Computed values

## a-InGaZnO₄ at a low density of 5.53 g/cm³, O atom (bonded to 1 In, 1 Ga and 1 Zn; 2.89 Å from the defect) at interstitial H (charge -1; as H on metal; nearest metals Zn at 1.7 Å, In at 1.9 Å, Ga at 3.1 Å, Ga at 3.4 Å and Zn at 3.4 Å)
r2SCAN results
remark: not checked against measurements; a learned potential made the glass; usually not the lowest form at this charge; without the cell's charged background, about 0.2 eV higher per unit of positive charge; with the core hole its sign may differ
initial-state O 1s core-level binding energy shift relative to the O average in the defect-free film: -0.10 eV
initial-state chemical shift of the O 1s XPS binding energy from the same atom's defect-free value: -0.38 eV